First-principles data

Calculations on a (001) film of WMoIrAg (about 10 Å thick (on the ordered crystal's own axes)) with HISS+SOC yield a density of states within about 0.2 eV of the Fermi level of 0.699 states/eV per atom. Calculations on a slab model of the (001) surface of Ni1 Si1 W1 (slab thickness of about 10 Å, indexed in the ordered cell, W atoms nearest the surface replaced with Mo) with HSE06 yield a density of states within about 0.2 eV of the Fermi level of 0.416 states/eV per atom. Calculations on the tetragonal Au3 Pt1 (110) surface (P4/mmm) (film thickness 4.1 Å) with r2SCAN yield a density of states within about 0.2 eV of the Fermi level of 0.625 states/eV per atom. With HSE06, we obtain for the orthorhombic Co4 Ni1 (001) surface (Immm) (film thickness 12.2 Å) a density of states within about 0.2 eV of the Fermi level of 0.367 states/eV per atom, a spin polarisation near the Fermi level of -29.27 % and a largest spin moment on one atom of 2.119 μB.